With LDA, we obtain for wurtzite Al0.75Sc0.25N doped with 16.7% Ga on the cation sites ((0001) film, 0% biaxial strain, one Al28Sc12Ga8N48 SQS) (remark: the same calculation in r2SCAN+rVV10 missed its lab check) an electromechanical coupling kt² of 15.1 %.

Calculations on wurtzite AlN with Mg on 12.5% of the cation sites and compensating vacancies on 4.17% of the N sites (stress-free, one quasi-random Al42Mg6N46 cell) with PBEsol (remark: the same calculation in r2SCAN+rVV10 missed its lab check) yield an electromechanical coupling kt² of 11.0 %.